We ran PBE on Si incorporated on the Al sublattice (Si_Al) in LaYAl2O6 (space group R32) (substituted fraction x = 1/8) (remark: doubtful) and found that its total spin magnetic moment of the cell is 0.401 Bohr magnetons and its maximum local spin moment is 0.026 Bohr magnetons.
When a neutral Sn-site vacancy (V_Sn) (site 1 of 2) in Sn3N4 (space group P31c) (cell size N_atoms = 28) is calculated with r²SCAN, the total spin magnetic moment of the cell is 4 Bohr magnetons and the maximum local spin moment is 0.742 Bohr magnetons.
We ran PBE+D3(BJ) on S incorporated on the P sublattice (S_P) in TiPI (space group P3m1) (substituted fraction x = 1/9) and found that its total spin magnetic moment of the cell is 1 Bohr magnetons and its maximum local spin moment is 0.143 Bohr magnetons.
We ran PBEsol on Mn incorporated on the Zn sublattice (Mn_Zn) in ordered Cd0.5Zn0.5Te (space group R3m) (Mn doping level: 14.3%) and found that its total spin magnetic moment of the cell is 5 Bohr magnetons and its maximum local spin moment is 4.366 Bohr magnetons.
We ran r²SCAN on a neutral Ta-site vacancy (V_Ta) in Li2TaNbO6 (space group R3) (cell size N_atoms = 40) and found that its total spin magnetic moment of the cell is 5 Bohr magnetons and its maximum local spin moment is 0.857 Bohr magnetons.
We ran AM05 on a neutral Ba-site vacancy (V_Ba) in BaSrMn2O6 (space group P6_3/mmc) (cell size N_atoms = 40) (remark: not the ground state) and found that its total spin magnetic moment of the cell is 22 Bohr magnetons and its maximum local spin moment is 2.518 Bohr magnetons.
We ran PBEsol on vanadium incorporated on the Ge sublattice (site 2 of 3) in ordered Ge1.5Si1.5N4 (space group Cc) (substituted fraction x = 1/6) and found that its total spin magnetic moment of the cell is 1 Bohr magnetons and its maximum local spin moment is 0.707 Bohr magnetons.
When Cu incorporated on the Mn sublattice (Cu_Mn) in MnCl2 (space group Ccce) (substituted fraction x = 1/8) is calculated with PBE+D3(BJ), the total spin magnetic moment of the cell is 4 Bohr magnetons and the maximum local spin moment is 4.245 Bohr magnetons.
We ran rev-vdW-DF2 on S substituting for P in CdPSe3 (space group R-3) (25% S) (remark: doubtful) and found that its total spin magnetic moment of the cell is 0.252 Bohr magnetons and its maximum local spin moment is 0.042 Bohr magnetons.
When Co incorporated on the Os sublattice (Co_Os) in SrCaOsH6 (space group F-43m) (substituted fraction x = 1/4) is calculated with r²SCAN, the total spin magnetic moment of the cell is 1 Bohr magnetons and the maximum local spin moment is 0.636 Bohr magnetons.
When neutral interstitial N (N_i) in Mg3ZnSi4N8 (space group P1) (cell size N_atoms = 32) is calculated with PBEsol, the total spin magnetic moment of the cell is 1 Bohr magnetons and the maximum local spin moment is 0.180 Bohr magnetons.
When P incorporated on the C sublattice (P_C) in 3C-SiC (P doping level: 6.25%) is calculated with HSE06 (remark: doubtful), the total spin magnetic moment of the cell is 0.250 Bohr magnetons and the maximum local spin moment is 0.005 Bohr magnetons.
We ran PBE on Si incorporated on the Ga sublattice (Si_Ga) (site 4 of 6) in Ga6PAs5 (space group P3m1) (substituted fraction x = 1/18) (remark: doubtful) and found that its total spin magnetic moment of the cell is 0.408 Bohr magnetons and its maximum local spin moment is 0.030 Bohr magnetons.
When N incorporated on the O sublattice (N_O) (site 1 of 4) in ScTaO4 (space group Pc) (N doping level: 12.5%) is calculated with PBEsol, the total spin magnetic moment of the cell is 1 Bohr magnetons.
When N substituting for S in HfSnSSe3 (space group P3m1) (1 in 4) is calculated with PBE+D3(BJ) (remark: doubtful), the total spin magnetic moment of the cell is 0.441 Bohr magnetons and the maximum local spin moment is 0.094 Bohr magnetons.
We ran PBE on a neutral Ba vacancy in BaS2 (space group C2/c) (24-atom cell) and found that its total spin magnetic moment of the cell is 1.946 Bohr magnetons and its maximum local spin moment is 0.104 Bohr magnetons.
We ran LDA on neutral interstitial F (F_i) in BN (space group P-6m2) (cell size N_atoms = 36) (remark: doubtful: the moment doesn't fit the electron count, so bands are partly filled on this k-mesh) and found that its total spin magnetic moment of the cell is 0.727 Bohr magnetons and its maximum local spin moment is 0.069 Bohr magnetons.
We ran PBE on Hg incorporated on the Ga sublattice (Hg_Ga) in ScGaO3 (space group R3c) (substituted fraction x = 1/8) and found that its total spin magnetic moment of the cell is 0.998 Bohr magnetons and its maximum local spin moment is 0.111 Bohr magnetons.
When Si incorporated on the N sublattice (Si_N) (site 4 of 4) in Hf3Zr3N4O6 (space group Cm) (substituted fraction x = 1/8) is calculated with PBEsol (remark: doubtful), the total spin magnetic moment of the cell is 0.339 Bohr magnetons and the maximum local spin moment is 0.042 Bohr magnetons.
We ran PBEsol on Sb incorporated on the Sn sublattice (Sb_Sn) in Ba2RuSnO6 (space group P4/mmm) (substituted fraction x = 1/4) (remark: doubtful) and found that its total spin magnetic moment of the cell is 2.785 Bohr magnetons and its maximum local spin moment is 0.383 Bohr magnetons.
When Al incorporated on the Si sublattice (Al_Si) (site 2 of 3) in SnGe2Si3N8 (space group Pm) (substituted fraction x = 1/9) is calculated with PBE+D3(BJ) (remark: doubtful), the total spin magnetic moment of the cell is 0.000 Bohr magnetons and the maximum local spin moment is 0.000 Bohr magnetons.
We ran vdW-DF on In incorporated on the Ni sublattice (In_Ni) in NiBr2 (space group R-3m) (In doping level: 25%) and found that its total spin magnetic moment of the cell is 5.016 Bohr magnetons and its maximum local spin moment is 1.256 Bohr magnetons.
When Mo incorporated on the Ta sublattice (Mo_Ta) in Ba3CdTa2O9 (space group P-3m1) (substituted fraction x = 1/4) is calculated with PBE, the total spin magnetic moment of the cell is 1 Bohr magnetons and the maximum local spin moment is 0.735 Bohr magnetons.
When a neutral Al vacancy (site 1 of 2) in InGa3Al2Sb6 (space group P3m1) (36-atom cell) is calculated with r2SCAN+D3(BJ) (remark: doubtful: the moment doesn't fit the electron count, so bands are partly filled on this k-mesh), the total spin magnetic moment of the cell is 0.673 Bohr magnetons and the maximum local spin moment is 0.080 Bohr magnetons.